A neutral Li-on-As antisite in Li2BiAsO6 [R3] (40-atom cell) was studied in DFT (PBE), where its mean outward shift of the defect site's first shell of neighbours equals 0.087 Å and its largest shift of a host atom equals 0.374 Å.